Computed values

formula & symmetry & theory & result \\
\hline
BaCeCuTeS2 & #63 & r2SCAN+rVV10 & centre of gravity of the occupied Cu 3d states with respect to the top of the valence band -2.65 eV; number of 5s electrons per tellurium atom in filled states 1.7; centre of gravity of the occupied Te 5s states with respect to the top of the valence band -11.41 eV; number of 5p electrons per tellurium atom in filled states 4.9; centre of gravity of the occupied Te 5p states with respect to the top of the valence band -3.03 eV; number of 3p electrons per sulfur atom in filled states 4.9 \\
K2HgUI6 & #146 & r2SCAN+U & centre of gravity of the occupied U 5f states with respect to the top of the valence band -1.19 eV; number of 5p electrons per iodine atom in filled states 5.4; centre of gravity of the occupied I 5p states with respect to the top of the valence band -1.71 eV \\
NaTl2VBr6 & #148 & r2SCAN+U+rVV10 & centre of gravity of the occupied Br 4p states with respect to the top of the valence band -1.84 eV \\
K2GeSeS2 & P-1 & r2SCAN+rVV10 & centre of gravity of the occupied Se 4p states with respect to the top of the valence band -0.96 eV; number of 3p electrons per sulfur atom in filled states 4.8; centre of gravity of the occupied S 3p states with respect to the top of the valence band -1.74 eV \\
NaCuSnS3 & #11 & r²SCAN & centre of gravity of the occupied S 3p states with respect to the top of the valence band -3.57 eV \\
Cs2NaPuCl6 & #87 & r2SCAN+U & centre of gravity of the occupied Cl 3p states with respect to the top of the valence band -2.71 eV \\
HgGeSe & #31 & r2SCAN+rVV10 & centre of gravity of the occupied Se 4p states with respect to the top of the valence band -3.36 eV \\
RbNaTlSb & R3m & r2SCAN+rVV10 & centre of gravity of the occupied Sb 5s states with respect to the top of the valence band -8.29 eV; number of 5p electrons per antimony atom in filled states 4.1; centre of gravity of the occupied Sb 5p states with respect to the top of the valence band -1.21 eV \\
CsAgHfTe2Se & #11 & r2SCAN+rVV10 & centre of gravity of the occupied Te 5s states with respect to the top of the valence band -11.42 eV; number of 5p electrons per tellurium atom in filled states 4.7; centre of gravity of the occupied Te 5p states with respect to the top of the valence band -2.73 eV; number of 4p electrons per selenium atom in filled states 4.7; centre of gravity of the occupied Se 4p states with respect to the top of the valence band -3.50 eV \\
BeCdSi2As4 & #82 & r²SCAN & centre of gravity of the occupied As 4p states with respect to the top of the valence band -2.99 eV \\
BaSr2ThSe7 & #44 & r2SCAN+rVV10 & centre of gravity of the occupied Se 4p states with respect to the top of the valence band -1.85 eV \\
PaPuCl5 & P21/m & r2SCAN+rVV10 & centre of gravity of the occupied Pu 5f states with respect to the top of the valence band -0.82 eV; number of 3p electrons per chlorine atom in filled states 5.2; centre of gravity of the occupied Cl 3p states with respect to the top of the valence band -5.42 eV \\